## low-density a-InGaZnO₄ (ρ = 4.75 g/cm³), O atom (bonded to 1 In and 2 Ga; 3.46 Å from the defect) at interstitial H (charge +1; as a hydroxyl; nearest metals Zn at 2.4 Å, In at 2.5 Å, Zn at 2.8 Å, Zn at 2.9 Å and Ga at 3.2 Å)
LAK on r2SCAN geometries results
remark: such values missed their lab check; a learned potential made the glass; includes a lasting rearrangement of the glass
quadrupole coupling C_Q of ¹⁷O: 4.36 MHz